With transition-state theory on r2SCAN+rVV10, we obtain for the reaction Si-C + HF → Si-F + H-C of one molecule with one Si-C bond in non-crystalline silicon oxycarbide containing 9 atom % C but no H (simulation cell Si₄₂C₁₀O₆₄) (one site selected for low TS energy, d(Si–C) = 2.05 Å, attacked Si with 2 O and 2 C neighbors, leaving C with 4 Si, ∠Si–C–Si = 100°, 101°, 113° from the attacked bond) (remark: not checked against measurements; the glass is a bond-switching model; may be several orders of magnitude too high; no tunnelling or back reaction) a log10 of the first-order rate constant in s⁻¹ at 25 °C for a molecule adjacent to the bond of -8.6 and a log10 per-bond rate (s⁻¹, equilibrated with 1 bar of gas, 25 °C) of -8.9.
With transition-state theory on PBE0-D3(BJ) with Lindemann falloff, we obtain for the gas-phase reaction cyclo[CH(SiH3)CHCHCHCH] → CpH + SiH2 (remark: the same calculation in ωB97M-V missed its lab check on main-group rates) a base-10 logarithm of the reaction rate constant in s⁻¹ at 300 °C in N₂ at 100 Pa of -10.6.
With RPBE + harmonic transition-state theory on rescaled rev-vdW-DF2 geometries and vibrations, we obtain for inward diffusion of N at the Ru(10-10) surface (1.4 N atoms/nm², from its most stable site up to 2.15 Å deep to that 2.15 to 4.3 Å deep) a log₁₀ k (T = 200 °C, k in s⁻¹) of -9.8, a log₁₀ k (T = 300 °C, k in s⁻¹) of -5.9 and a log₁₀ k (T = 400 °C, k in s⁻¹) of -3.1.
Calculations on the gas-phase reaction Al(CH3CH(CH2)CH3)2I → Al(CH3CH(CH2)CH3)(CH3)I + CH3CHCH2 with transition-state theory on r2SCAN-D4//PBE0-D3(BJ) with Lindemann falloff (remark: the same calculation in ωB97M-V missed its lab check on main-group rates) yield a base-10 logarithm of the reaction rate constant in s⁻¹ at 300 °C in N₂ at 100 Pa of 1.2.
With transition-state theory on ωB97M(2)//PBE0-D3(BJ) with Lindemann falloff, we obtain for the gas-phase reaction CH2CHCHCCCH2 → CH2CHCCCCH + H2 (remark: the same calculation in ωB97M-V missed its lab check on main-group rates) a base-10 logarithm of the reaction rate constant in s⁻¹ at 300 °C in N₂ at 100 Pa of -18.2.
With BEEF-vdW + harmonic transition-state theory on rescaled rev-vdW-DF2 geometries and vibrations, we obtain for inward diffusion of H at the Si-terminated tetragonal WSi2(112) surface (1.2 H atoms/nm², from its most stable site on the surface to that up to 2.15 Å deep, no tunneling) (remark: not checked against measurements) a log₁₀ k (T = 200 °C, k in s⁻¹) of -7.8, a log₁₀ k (T = 300 °C, k in s⁻¹) of -4.2 and a log₁₀ k (T = 400 °C, k in s⁻¹) of -1.6.
With transition-state theory on ωB97M(2)//PBE0-D3(BJ) with Lindemann falloff, we obtain for the gas-phase reaction CH3CH(CH3)OH → CH3CHCH2 + H2O (remark: the same calculation in ωB97M-V missed its lab check on main-group rates) a base-10 logarithm of the reaction rate constant in s⁻¹ at 300 °C in N₂ at 100 Pa of -11.3.
With RPBE + harmonic transition-state theory on rescaled rev-vdW-DF2 geometries and vibrations, we obtain for outward diffusion of O at the Si-terminated C54-TiSi2(111) surface (axes a < b < c, 1.5 O atoms/nm², from its most stable site 2.15 to 4.3 Å deep to that up to 2.15 Å deep) (remark: not checked against measurements; the clean surface is partly reconstructed) a log₁₀ k (T = 200 °C, k in s⁻¹) of 8.2, a log₁₀ k (T = 300 °C, k in s⁻¹) of 9.1 and a log₁₀ k (T = 400 °C, k in s⁻¹) of 9.7.
With transition-state theory on r2SCAN+rVV10, we obtain for the reaction B-C + H2 → B-H + H-C of one molecule with one B-C bond in a-SiBCN (8 at.% H, Si₂₈B₂₄N₅₄C₈H₁₀ supercell) (one site chosen for a low TS energy: bond length 1.64 Å, B under attack bound to 1 N and 2 C, departing C bound to 2 B and 2 Si at 91°, 117° and 121° from the bond) (remark: not checked against measurements; the glass is a bond-switching model; other bonds change too; this glass's gap and easiest reactions may be those of defects; no tunnelling or back reaction) a log10 of the first-order rate constant in s⁻¹ at 400 °C for a molecule adjacent to the bond of 3.4, a log10 per-bond rate (s⁻¹, equilibrated with 1 bar of gas, 400 °C) of 1.1, a log10 of the first-order rate constant in s⁻¹ at 900 °C for a molecule adjacent to the bond of 5.8 and a log10 per-bond rate (s⁻¹, equilibrated with 1 bar of gas, 900 °C) of 3.3.
Calculations on the reaction Si-N + HF → Si-F + H-N of one molecule with one Si-N bond in hydrogenated silicon-rich silicon nitride (SRN, a-SiN:H, H atomic fraction 13%) represented by Si₅₂N₅₆H₁₆ (for cleavage of one 1.75 Å bond selected for a low saddle-point energy, between the attacked Si (bonded to 3 N, 1 Si) and the leaving N (bonded to 3 Si, at 113° and 116° to the bond)) with transition-state theory on r2SCAN+rVV10 (remark: not checked against measurements; the glass is a bond-switching model; may be several orders of magnitude too high; rough, as the saddle's unstable mode wasn't resolved; the attacked bond doesn't fully break; no tunnelling or back reaction) yield a log10 of the first-order rate constant in s⁻¹ at 25 °C for a molecule adjacent to the bond of 6.2 and a log10 per-bond rate (s⁻¹, equilibrated with 1 bar of gas, 25 °C) of 6.2.
With rev-vdW-DF2 + harmonic transition-state theory, we obtain for inward oxygen diffusion at Mo₃Si(110) (Si-terminated) (1.5 O/nm², most stable surface site → most stable subsurface site within the top 2.15 Å) (remark: not checked against measurements) a log₁₀ k (T = 200 °C, k in s⁻¹) of -17.5, a log₁₀ k (T = 300 °C, k in s⁻¹) of -12.2 and a log₁₀ k (T = 400 °C, k in s⁻¹) of -8.5.
With transition-state theory on r2SCAN+rVV10, we obtain for the reaction Si-N + HF → Si-F + H-N of one molecule with one Si-N bond in hydrogenated amorphous silicon carbonitride (a-SiCN:H, 21 at.% H, Si₄₆N₃₂C₂₆H₂₈ cell) (one representative 1.73 Å bond, attacked Si coordinated by 2 N and 2 C, leaving N by 3 Si at 121° and 122° to that bond) (remark: not checked against measurements; the glass is a bond-switching model; this glass's gap and easiest reactions may be those of defects; may be several orders of magnitude too high; the highest of 2 saddles; rough, as the saddle's unstable mode wasn't resolved; the attacked bond doesn't fully break; no tunnelling or back reaction) a log10 of the first-order rate constant in s⁻¹ at 25 °C for a molecule adjacent to the bond of -13.4 and a log10 per-bond rate (s⁻¹, equilibrated with 1 bar of gas, 25 °C) of -14.1.
With transition-state theory on r2SCAN+rVV10, we obtain for the reaction P=O + HF → P(F)-OH of one molecule with one P=O bond in phosphosilicate glass (PSG) with P:Si = 1:8 (Si₃₂P₄O₇₄ model) (at one 1.45 Å bond picked for a low product, with the attacked P bonded to 4 O, and the double bond's O to 1 P) (remark: not checked against measurements; the glass is a bond-switching model; may be several orders of magnitude too high; no tunnelling or back reaction) a log10 of the first-order rate constant in s⁻¹ at 25 °C for a molecule adjacent to the bond of -4.2 and a log10 per-bond rate (s⁻¹, equilibrated with 1 bar of gas, 25 °C) of -4.2.
Calculations on outward diffusion of H at the Rh(111) surface (1.8 H atoms/nm², from its most stable site 2.15 to 4.3 Å deep to that up to 2.15 Å deep, no tunneling) with RPBE + harmonic transition-state theory on rescaled rev-vdW-DF2 geometries and vibrations yield a log₁₀ k (T = 200 °C, k in s⁻¹) of 7.2, a log₁₀ k (T = 300 °C, k in s⁻¹) of 8.2 and a log₁₀ k (T = 400 °C, k in s⁻¹) of 8.9.
Calculations on N diffusion into the Al/Sc-terminated Al₃Sc(111) surface (weakest-bound atom of a 4.6 atoms/nm² N adlayer (4 per supercell), from its preferred adsorption site to its preferred subsurface site in the top 2.15 Å, others still adsorbed) with BEEF-vdW + harmonic transition-state theory on rescaled rev-vdW-DF2 geometries and vibrations (remark: not checked against measurements) yield a log₁₀ k (T = 200 °C, k in s⁻¹) of 3.9, a log₁₀ k (T = 300 °C, k in s⁻¹) of 5.5 and a log₁₀ k (T = 400 °C, k in s⁻¹) of 6.6.
With transition-state theory on ωB97M-V//PBE0-D3(BJ) with Lindemann falloff, we obtain for the gas-phase reaction CH2CHCHCH2 → CH2CCCH2 + H2 (remark: this method missed its lab check on main-group rates) a base-10 logarithm of the reaction rate constant in s⁻¹ at 300 °C in N₂ at 100 Pa of -30.0.